First-principles data

CaMgTeSO8 [P3m1] by vdW-DF3-opt1 -> volume 14 A^3/atom
Ga$_3$NiMg$_2$ [Cmcm] by r²SCAN -> volume 16 A^3/atom
CsPbInBr6 [P312] by r²SCAN -> volume 43 A^3/atom
Cu$_3$Pt$_4$ [I4/mmm] by SevenNet-l3i5 (machine-learned potential) -> volume 14 A^3/atom
Ru$_2$LaGeSi [I4mm] by GGA-PBEsol -> volume 18 A^3/atom
U$_2$O$_2$Cl$_5$ [Cmmm] by MACE-MPA-0 (machine-learned potential) -> volume 27 A^3/atom
Pb$_7$MgSe$_4$S$_4$ [Cm] by PET-OMAD-S (machine-learned potential) -> volume 26 A^3/atom
Pd3Al [I4/mcm] by EAM (force field) (remark: doubtful) -> volume 15 A^3/atom
Ag$_3$MgCa$_2$ [P$\bar{3}$m1] by r2SCAN+rVV10 -> volume 22 A^3/atom
Ag$_2$BaGeSeS$_3$ [Cm] by GGA-PBEsol -> volume 24 A^3/atom
SiSe [Cmc2$_1$] by r2SCAN+rVV10 -> volume 24 A^3/atom
Zn$_6$Ca$_5$Sr [Cmmm] by PET-OMat-S (machine-learned potential) -> volume 26 A^3/atom
Sc5RuPd4 [P4/mmm] by PET-OMat-S (machine-learned potential) -> volume 18 A^3/atom
ordered SnS$_{1.2}$Se$_{0.8}$ [C2/m] by rVV10 -> volume 25 A^3/atom
ScHfIrPd [F-43m] by PET-OMat-S (machine-learned potential) -> volume 18 A^3/atom
HBiSe$_2$O$_6$ [Cmc2$_1$] by rVV10 -> volume 17 A^3/atom